| compound | symmetry | system | method | remark | result |
|---|---|---|---|---|---|
| N on O's site near the interface of amorphous HfO2 on amorphous In3GaZn2O8 | - | 2.6 Å into the amorphous In3GaZn2O8 from interface 1, at a site bonded to 3 In + 1 Zn, Fermi level at the VBM of amorphous In3GaZn2O8, against N2 molecules and O2 molecules | r2SCAN | one site in one model; includes a wider rearrangement of the stack; not converged with the cell's size; its depth differs with its charge; not checked against measurements | defect formation energy in charge state +5 0.66 eV; defect formation energy in charge state +4 1.26 eV; defect formation energy in charge state +3 2.38 eV |
| 2H-MoSe₂:Cl (P63/mmc, [Cl] = 3.2×10²⁰ cm⁻³, 1% of Se sites) | - | bulk layered crystal, periodic array of neutral dopants, at the undoped r2SCAN+rVV10 lattice, site symmetry 3m, no spin-orbit coupling | LAK on r2SCAN+rVV10 geometries | not checked against measurements; another form is close in energy, and other methods may prefer it; its carriers are neither clearly free nor bound | height of the conduction valley at 0.25 of the K-to-H distance above the conduction band minimum in the pristine host 0.172 eV; doping-induced change in the energy of the electron valley at 0.25 along the K→H line above the conduction band edge 0.038 eV; undoped-host depth of the valence-band extremum at K below the valence-band edge 0.315 eV; Δ(E_VBM − E_K) of the valence valley at K on doping -0.005 eV |
| HfZrO₄ | Pc | pair made of Sc replacing Hf and Y replacing Hf (Sc_{Hf}–Y_{Hf}), polar orthorhombic phase, Hf and Zr in alternate (001) planes, charge -1, spin 1/2, about C1 symmetry, nucleus: Y with 7 O at 2.16 to 2.43 Å, part of the defect, 2.43 Å from the atom with the most spin | DD-PBE0 on HSE06 geometries | this charge is never the stable one; the isotropic part lacks core polarization | ⁸⁹Y isotropic hyperfine coupling constant -3.25 MHz; anisotropic ⁸⁹Y hyperfine parameter b (A∥ = a + 2b) -1.95 MHz |
| step H₂* + Cl* → HCl* + H* on Al/Co-terminated CoAl(110) at a pre-existing Cl coverage of 7.7 per nm² | - | 0.91 nm² cell | harmonic transition-state theory on optB88-vdW//rev-vdW-DF2 | the same calculation in rev-vdW-DF2 missed its lab check on clean surfaces' barriers; it may split as it lands; DFT didn't follow the whole path | log10(kf/s⁻¹) at 200 °C, per site at unit coverages 0.2; log10(kf/s⁻¹) at 300 °C, per site at unit coverages 1.9; log10(kf/s⁻¹) at 400 °C, per site at unit coverages 3.1 |
| InGaZnO₄ (R3m) with [I_O] = 7.7×10²⁰ cm⁻³ (1.56% of all O sites) | - | crystal with Ga and Zn in separate layers, periodic array of neutral dopants, site beside 1 Ga and 3 Zn, at the undoped r2SCAN lattice, no spin-orbit coupling | r2SCAN | not checked against measurements | number of conduction electrons per impurity atom 1 |
| reaction N₂H₄* → NH₂NH* + H* on Ru(0001) precovered with 1.3 hfac per nm² | - | 1.59 nm² cell, hfac: hexafluoroacetylacetonate | optB88-vdW//rev-vdW-DF2 | the same calculation in rev-vdW-DF2 missed its lab check on clean surfaces' barriers; the clean surface's cell may differ in width | transition-state destabilization relative to the clean surface, both energies referenced to the gas (positive = less stable) -0.47 eV |
| BiSbTe3 | P2/m | Zn on Bi's site, an ordered alloy, with the pure elements as reservoirs | rev-vdW-DF2 with HSE06 band edges | an unsure finite-size correction; not checked against measurements | formation energy ΔEf with the Fermi level at the center of the bandgap 0.09 eV; most stable charge state with the Fermi level at midgap -1 e |
| clean hexagonal La₂O₃(0001) | - | O atom (bonded to H and C, and to La of the surface; donating an H bond to O) of intact adsorbed MeOH, coverage 0.83 per nm² | r2SCAN ΔSCF on r2SCAN+rVV10 geometries | not checked against measurements; at best metastable, as a reacted form is lower | initial-state part of the O 1s shift (relative to O bonded to H and C in gaseous MeOH) -0.04 eV |
| bare Rh(111) substrate | - | ordered monolayer of the alkyne C12H5F17 (R-C≡CH → RCC* + ½ H2, R = 1H,1H,2H,2H-perfluorodecyl), 3.22 molecules per nm², 2 per cell | r2SCAN+rVV10 on rev-vdW-DF2 geometries | this kind of calculation missed its lab check; such changes were mostly too negative | work function difference (coated minus uncoated) 0.10 eV |
| parallel two-layer GaSe with the top layer sliding from BccB to CaaC over an AbbA bottom layer | - | at +2% biaxial strain, sites lettered from the bottom, anions in capitals | r2SCAN+rVV10 | not checked against measurements | single-layer 2D elastic constant C11 73.5 N/m; single-layer 2D elastic constant C12 13.9 N/m |
| α-Al₂O₃ | - | Os replacing Al (Os_{Al}), charge -2, spin 1/2, about C1 symmetry, nucleus: Al with 6 O at 1.74 to 2.05 Å, 3.53 Å from the atom with the most spin | DD-PBE0 on HSE06 geometries | this charge is never the stable one | ²⁷Al nuclear quadrupole coupling constant (NQCC) -10.5 MHz; Voronoi atomic spin population ρ 0.001 electrons |
| a-Ga-Zn-O (cation ratio Ga:Zn = 1:1) | - | O atom (bonded to 2 Ga and 1 Zn; 3.24 Å from the defect) at an O vacancy (charge +2; the missing O was bonded to 2 Ga and 2 Zn; nearest metals Ga at 1.9 Å, Zn at 2.2 Å, Zn at 2.3 Å, Ga at 3.3 Å and Zn at 3.6 Å) | HSE06 on r2SCAN geometries | such values missed their lab check; a learned potential made the glass; includes a lasting rearrangement of the glass | C_Q(¹⁷O) 5.57 MHz |
| amorphous 1:3:6 indium-gallium-zinc oxide | - | Zn atom (bonded to 4 O; to 5 O without the defect; 2.08 Å from the defect) at an O vacancy (charge 0; the missing O was bonded to 1 In, 1 Ga and 2 Zn; nearest metals In at 1.6 Å, Ga at 1.9 Å, Zn at 2.1 Å, Zn at 2.1 Å and Zn at 3.5 Å) | r2SCAN | not checked against measurements; a learned potential made the glass; with the core hole its sign may differ | Zn 1s binding energy shift in the initial-state approximation, relative to the Zn mean in the pristine film 0.26 eV; initial-state Zn 1s core-level binding energy shift relative to the same atom in the defect-free structure 0.55 eV |
| Ge dangling bond (backed by two Si and one Ge) with added OH near the interface of SiO2 on relaxed Si0.5Ge0.5(001) | - | 0.9 Å into the Si0.5Ge0.5 from interface 1 | HISS | one site in one model; the site was built around H, so may be tight; a lower structure may be missing; not checked against measurements | binding energy (positive if bound) relative to a free OH radical, charge 0 before and after 3.93 eV; Eb (positive = bound) vs. free OH radical, EF = E_VBM of Si₀.₅Ge₀.₅ 3.93 eV; OH binding energy vs. the free radical, positive when bound, EF at Si₀.₅Ge₀.₅ mid-gap 3.93 eV; Eb(OH) relative to the isolated OH radical, Eb > 0 if bound, EF = EC of Si₀.₅Ge₀.₅ 3.34 eV |
| V_O+NH near the interface of amorphous La₂O₃ on amorphous SiO₂ | - | 0.5 Å into the amorphous La2O3 from interface 1 | HSE06 | one site in one model | M_tot (spin) for charge state -1 1 μB; largest local magnetic moment by Hirshfeld analysis, on La, charge state -1 0.16 μB |
| ferroelectric Pca2_1 HfO₂(001) film sandwiched between Zr-terminated ZrB₂(0001) electrodes under short-circuit conditions | - | 8 cation planes thick, AlB2-type ZrB2 strained to fit the film, abrupt single-domain model, polarization counted from cubic fluorite | r2SCAN+rVV10 | this method missed its lab check; includes any change in the interface's bonding | change in the interfacial barrier EC − EF on ferroelectric switching (P away from minus toward the electrode) 0.64 eV; screening length λ_eff 0.059 Å |